## Sr$_5$Bi$_2$Te$_2$ (space group Cmce)
r2SCAN+rVV10 results
volumetric mass density: 5.60 g/cm³
energy above the lowest-energy combination of other phases: 47 meV/atom
cohesive energy: 3.70 eV/atom

## TbGa$_3$ (space group P6$_3$/mmc)
r2SCAN results
volumetric mass density: 7.98 g/cm³
energy above the lowest-energy combination of other phases: -5 meV/atom
DOS(E$_F$): 0.25 per eV per atom

## NaSc6N2 (space group P-3m1)
PBEsol results
volumetric mass density: 3.14 g/cm³
energy above the lowest-energy combination of other phases: 58 meV/atom
DOS(E$_F$): 0.84 per eV per atom

## Ni$_4$Ga$_3$Ge$_4$ (space group R$\bar{3}$)
r2SCAN results
volumetric mass density: 7.67 g/cm³
energy above the lowest-energy combination of other phases: 58 meV/atom
cohesive energy: 4.10 eV/atom
DOS(E$_F$): 0.32 per eV per atom

## Na$_{12}$Ag$_3$InCl$_{16}$ (space group Im$\bar{3}$m)
r2SCAN+rVV10 results
volumetric mass density: 3.00 g/cm³
cohesive energy: 3.24 eV/atom

## Mn6Sn2C (space group Fm-3m)
r2SCAN results
volumetric mass density: 7.21 g/cm³
energy above the lowest-energy combination of other phases: -5 meV/atom
cohesive energy: 3.81 eV/atom
DOS(E$_F$): 0.29 per eV per atom

## Heusler Pd$_2$TiSn (space group Fm$\bar{3}$m)
r2SCAN results
volumetric mass density: 9.52 g/cm³
energy above the lowest-energy combination of other phases: 25 meV/atom
cohesive energy: 4.62 eV/atom
DOS(E$_F$): 0.57 per eV per atom

## TlZr$_2$CSe$_2$ (space group P$\bar{3}$m1)
r2SCAN results
volumetric mass density: 7.43 g/cm³
energy above the lowest-energy combination of other phases: 63 meV/atom
cohesive energy: 5.46 eV/atom
DOS(E$_F$): 0.31 per eV per atom

## Ni$_6$V$_2$O$_9$ (space group R$\bar{3}$)
r2SCAN+U results
volumetric mass density: 6.06 g/cm³
energy above the lowest-energy combination of other phases: 52 meV/atom

## Cu$_6$PtO$_8$ (space group Pmmm)
r2SCAN results
volumetric mass density: 6.82 g/cm³
energy above the lowest-energy combination of other phases: 49 meV/atom
cohesive energy: 4.14 eV/atom
DOS(E$_F$): 0.26 per eV per atom

## BiGaO$_3$ (space group Ia$\bar{3}$)
r2SCAN results
volumetric mass density: 8.05 g/cm³
energy above the lowest-energy combination of other phases: 70 meV/atom
cohesive energy: 4.36 eV/atom

## K$_2$Sr$_7$Te$_8$ (space group P$\bar{3}$m1)
vdW-DF-cx results
volumetric mass density: 4.50 g/cm³
energy above the lowest-energy combination of other phases: 45 meV/atom

## Sr$_5$Ru$_3$H$_{16}$ (space group R3m)
r2SCAN results
volumetric mass density: 4.37 g/cm³
energy above the lowest-energy combination of other phases: 32 meV/atom
cohesive energy: 3.34 eV/atom

## Ac2AlP3 (space group Pnma)
r2SCAN results
volumetric mass density: 6.19 g/cm³
cohesive energy: 4.89 eV/atom

## Ti$_4$NiAg$_5$ (space group P4/mmm)
r2SCAN results
volumetric mass density: 7.99 g/cm³
energy above the lowest-energy combination of other phases: 11 meV/atom
cohesive energy: 3.88 eV/atom
DOS(E$_F$): 0.37 per eV per atom

## ScMo3 (space group Fm-3m)
r2SCAN results
volumetric mass density: 8.42 g/cm³
energy above the lowest-energy combination of other phases: 157 meV/atom
cohesive energy: 5.07 eV/atom
DOS(E$_F$): 0.94 per eV per atom